Computed values

Calculations on a 3-atom Pt cluster on TiN(111), with a full layer of O in the places of the next N (unreacted with the surface) with r²SCAN+rVV10 (remark: this method missed its lab check; a much lower form may have been missed; rests on an intact structure that is metastable against reacting with the surface; an idealized termination) yield an energy of the heaped or upright form less the flat-lying form of -1.73 eV.